Calculated properties

With HISS, we obtain for titanium substituting for vanadium (Ti_V) in VMo₃ (space group Fm3̄m) (substitution level 1/8) a density of states N(E) averaged over approximately E_F ± 0.4 eV of 0.401 states/eV per atom. With GGA-PBEsol, we obtain for a two-dimensional structure of Nb₃Se₂ (remark: doubtful) a density of states N(E) averaged over approximately E_F ± 0.4 eV of 0.434 states/eV per atom. With r2SCAN+rVV10, we obtain for Fe₄Pt₃Co (space group P1̄) a density of states N(E) averaged over approximately E_F ± 0.4 eV of 0.616 states/eV per atom, a spin polarization P close to the Fermi level of -61.99 % and a largest local magnetic moment (spin contribution) of 3.309 μ_B. With revTPSS, we obtain for manganese substituting for iron (Mn_Fe) in Nb₂V₃Fe (space group R3̄m) (substitution level 1/4) a density of states N(E) averaged over approximately E_F ± 0.4 eV of 0.952 states/eV per atom. With BEEF-vdW, we obtain for Hg substituting for In in Ca2Pt3InAl4 (space group P-4m2) (1 in 4) a density of states N(E) averaged over approximately E_F ± 0.4 eV of 0.489 states/eV per atom. Calculations on indium substituting for antimony (InSb) in Sr₂PtNSb (space group P4/mmm) (substitution level 1/6) with HSE yield a density of states N(E) averaged over approximately E_F ± 0.4 eV of 0.228 states/eV per atom. Calculations on a neutral iridium vacancy (VIr) in IrCoNi₂Al₄ (space group R3̄m) (32-atom supercell) with r²SCAN yield a density of states N(E) averaged over approximately E_F ± 0.4 eV of 0.309 states/eV per atom, a spin polarization P close to the Fermi level of -0.11 %, a total spin moment per cell of 6.549 μ_B and a largest local magnetic moment (spin contribution) of 1.285 μ_B. With GGA-PBEsol, we obtain for neutral oxygen at an interstitial site (Oᵢ) in NbFeB₄ (space group P6/mmm) (24-atom supercell) a density of states N(E) averaged over approximately E_F ± 0.4 eV of 0.353 states/eV per atom.